Computed values

At the r²SCAN with semicore states level, an O atom (bonded to 1 In and 2 Ga at 1.83 to 2.18 Å) (the higher in coupling of 2 such) in amorphous In-Ga-O with In:Ga = 1:5 (quenched, defect-free, sample ID 6) (remark: such values missed their lab check; a learned potential made the glass) shows a quadrupole coupling C_Q of ¹⁷O of 5.48 MHz.
At the HSE06 on r²SCAN geometries level, an O atom (bonded to 4 In; 3.17 Å from the defect) at an O vacancy (charge 0; the missing O was bonded to 2 In and 2 Zn; nearest metals In at 1.7 Å, Zn at 1.7 Å, In at 2.4 Å, Zn at 2.7 Å and Zn at 3.1 Å) in amorphous indium gallium zinc oxide with an atomic ratio of In:Ga:Zn = 5:1:6 (remark: such values missed their lab check; a learned potential made the glass) shows a quadrupole coupling C_Q of ¹⁷O of -3.58 MHz.
According to r²SCAN, an O atom (bonded to 2 Ga and 2 Zn; to 1 Ga and 2 Zn without the defect; 1.78 Å from the defect) at an O vacancy (charge +2; the missing O was bonded to 1 In, 2 Ga and 1 Zn; nearest metals In at 2.0 Å, Ga at 2.0 Å, Zn at 2.2 Å, Ga at 2.4 Å and Ga at 3.4 Å) in amorphous indium gallium zinc oxide with an atomic ratio of In:Ga:Zn = 2:3:1 (remark: such values missed their lab check; a learned potential made the glass; includes a lasting rearrangement of the glass) has a quadrupole coupling C_Q of ¹⁷O of -3.01 MHz and a field-gradient asymmetry η of 0.73.
At the r²SCAN with semicore states level, an O atom (bonded to 2 In and 2 Zn at 1.99 to 2.29 Å) in amorphous In-Zn-O with In:Zn = 1:2 (quenched, defect-free, sample ID 6) (remark: such values missed their lab check; a learned potential made the glass; the sign means little, as η is near 1) shows a quadrupole coupling C_Q of ¹⁷O of 0.79 MHz.
According to HSE06 on r²SCAN geometries, an O atom (bonded to 2 Ga and 1 Zn; 3.66 Å from the defect) at an O vacancy with one H 3.1 Å away (charge -1; as H on metal; the missing O was bonded to 2 Ga and 1 Zn; the metals nearest to the vacant site are In at 1.8 Å, Zn at 2.1 Å, Ga at 2.7 Å, In at 3.0 Å and Ga at 3.1 Å) in amorphous indium gallium zinc oxide with an atomic ratio of In:Ga:Zn = 1:1:2 (remark: such values missed their lab check; a learned potential made the glass; it may ionize in a larger cell; metals trap two of the electrons, and in HSE06 such forms are almost never as stable as charge +1) has a quadrupole coupling C_Q of ¹⁷O of 5.11 MHz.
At the r²SCAN with semicore states level, an O atom (bonded to 1 In and 2 Ga at 1.86 to 2.32 Å) in amorphous In-Ga-O with In:Ga = 1:2 (quenched, defect-free, sample ID 7) (remark: such values missed their lab check; a learned potential made the glass; the sign means little, as η is near 1) shows a quadrupole coupling C_Q of ¹⁷O of -4.13 MHz.
According to r²SCAN, an O atom (bonded to 3 In and 1 Ga; 3.03 Å from the defect) at an O vacancy holding one H (charge +1; as H on metal; the missing O was bonded to 4 In; nearest metals In at 2.2 Å, In at 2.2 Å, In at 2.4 Å, In at 2.6 Å and In at 3.6 Å) in amorphous In-Ga-O with In:Ga = 2:1 (remark: such values missed their lab check; a learned potential made the glass) has a quadrupole coupling C_Q of ¹⁷O of 2.96 MHz and a field-gradient asymmetry η of 0.69.
According to LAK on r²SCAN geometries, an O atom (bonded to 3 In and 1 Ga; 3.34 Å from the defect) at an O vacancy holding one H (charge -1; as H on metal; the missing O was bonded to 2 In and 2 Zn; nearest metals In at 1.7 Å, In at 2.0 Å, Zn at 2.3 Å, Zn at 2.9 Å and Ga at 3.6 Å) in amorphous indium gallium zinc oxide with an atomic ratio of In:Ga:Zn = 5:1:3 (remark: such values missed their lab check; a learned potential made the glass; it may ionize in a larger cell; metals trap two of the electrons, and in HSE06 such forms are almost never as stable as charge +1) has a quadrupole coupling C_Q of ¹⁷O of -2.61 MHz.
According to HSE06 on r²SCAN geometries, an O atom (bonded to 2 In and 2 Ga; 2.96 Å from the defect) at interstitial H (charge -1; as a hydroxyl; nearest metals Ga at 2.4 Å, Ga at 2.5 Å, In at 3.1 Å, Ga at 3.3 Å and Ga at 3.3 Å) in amorphous indium gallium zinc oxide with an atomic ratio of In:Ga:Zn = 1:2:1 (remark: such values missed their lab check; a learned potential made the glass; metals trap two of the electrons, and in HSE06 such forms are almost never as stable as charge +1; includes a lasting rearrangement of the glass; the sign means little, as η is near 1) has a quadrupole coupling C_Q of ¹⁷O of -3.57 MHz.
According to r²SCAN, an O atom (bonded to 1 Ga and 3 Zn; 2.11 Å from the defect) at interstitial H (charge -1; as a hydroxyl; nearest metals Zn at 2.3 Å, Zn at 2.3 Å, Zn at 2.4 Å, Zn at 2.4 Å and Zn at 2.5 Å) in amorphous Ga-Zn-O with Ga:Zn = 1:5 (remark: such values missed their lab check; a learned potential made the glass; it may ionize in a larger cell; metals trap two of the electrons, and in HSE06 such forms are almost never as stable as charge +1; includes a lasting rearrangement of the glass; the sign means little, as η is near 1) has a quadrupole coupling C_Q of ¹⁷O of -2.71 MHz and a field-gradient asymmetry η of 0.92.
At the r²SCAN level, an O atom (bonded to 4 In; 3.01 Å from the defect) (the lower in coupling of 2 such) at an O vacancy with one H 2.9 Å away (charge -1; as H on metal; the missing O was bonded to 3 In and 1 Zn; the metals nearest to the vacant site are In at 1.9 Å, In at 2.1 Å, Zn at 2.2 Å, In at 2.2 Å and In at 3.6 Å) in amorphous indium gallium zinc oxide with an atomic ratio of In:Ga:Zn = 4:1:1 (remark: such values missed their lab check; a learned potential made the glass; it may ionize in a larger cell; metals trap two of the electrons, and in HSE06 such forms are almost never as stable as charge +1) shows a quadrupole coupling C_Q of ¹⁷O of 1.53 MHz and a field-gradient asymmetry η of 0.76.
According to LAK on r²SCAN geometries, an O atom (bonded to 4 Zn; 2.91 Å from the defect) at interstitial H (charge -1; as H on metal; nearest metals In at 1.8 Å, Zn at 2.2 Å, Zn at 2.5 Å, In at 2.7 Å and In at 3.0 Å) in amorphous In-Zn-O with In:Zn = 2:1 (remark: such values missed their lab check; a learned potential made the glass; usually not the lowest form at this charge; includes a lasting rearrangement of the glass) has a quadrupole coupling C_Q of ¹⁷O of -1.60 MHz.